DFT results

a-InGaZnO4 containing one V_O, mean over O sites whose first shell is 1 In + 3 Zn by DFT-r2SCAN (remark: a learned potential made the glass; not checked against measurements) -> energy relative to the average O site (charge +2) -0.15 eV